Calculated properties

Q: What does DFT-r2SCAN give for Ti3NiAl2N (Fd-3m)?
A: The states at the Fermi level is 0.30 per eV per atom.

Q: What does DFT-r2SCAN give for BiZn2Sr5 (#140)?
A: The states at the Fermi level is 0.71 per eV per atom.

Task: estimate the DFT-r2SCAN result for In3Ni2Y (#191).
Answer: states at the Fermi level 0.51 per eV per atom

Q: What does DFT-r2SCAN give for MgMnNi2C (P4/mmm)?
A: The states at the Fermi level is 0.31 per eV per atom.

Task: estimate the DFT-r2SCAN result for PdCuAsO6 (#163).
Answer: states at the Fermi level 0.30 per eV per atom

Task: estimate the DFT-r2SCAN result for BaMo6S8 (R-3).
Answer: states at the Fermi level 0.22 per eV per atom

Task: estimate the DFT-r2SCAN result for CuAg2GeS4 (#82).
Answer: states at the Fermi level 0.85 per eV per atom

Q: What does DFT-r2SCAN give for Al7La6 (#166)?
A: The states at the Fermi level is 0.57 per eV per atom.

Q: What does DFT-r2SCAN give for AlPtDy (#62)?
A: The states at the Fermi level is 0.44 per eV per atom.

Task: estimate the DFT-r2SCAN result for Ba2Sn3 (Cmce).
Answer: states at the Fermi level 0.59 per eV per atom

Task: estimate the DFT-r2SCAN result for MoNb4Ta2 (#2).
Answer: states at the Fermi level 1.16 per eV per atom

Q: What does DFT-r2SCAN give for CuRuHfSc (#99)?
A: The states at the Fermi level is 0.55 per eV per atom.